The reaction AlMe3 → AlMe2* + Me* (dissociative adsorption) on bare (101) surface of anatase TiO$_{2}$ (computational cell spanning 1.16 nm^2) was studied in r²SCAN+rVV10, where its saddle-point distance R(Al···O) of the bond formed in the reaction equals 1.75 Å, its saddle-point distance R(C···Ti) of the bond formed in the reaction equals 2.13 Å and its saddle-point distance R(Al···C) of the bond broken in the reaction equals 2.87 Å. The etch step (*Br)(*O)(*OH)2AlBr2 → the surface without it + AlBr3(g) (AlBr3 leaving; once the site has reacted with 3 HBr) on clean a-Al$_{2}$O$_{3}$ surface (at the Al that starts bonded to O at 1.86, O at 1.92, O at 1.96, Br at 2.42, Br at 2.60 and Br at 2.65 Å, whose 1.92 Å bond breaks, whose 1.86 Å bond breaks, whose 1.96 Å bond breaks, 1.11 nm² cell) was studied in r²SCAN+rVV10 (remark: one patch of a glass that a learned potential made; the saddle covers only part of the step; the saddle may be that of another motion), where its Al-O distance at the transition state (a bond that the reaction breaks, shortest of 3) equals 1.84 Å, its Al-O distance at the transition state (a bond that the reaction breaks, longest of 3) equals 3.48 Å and its bromine–aluminum separation in the transition state for the bond that breaks equals 3.46 Å.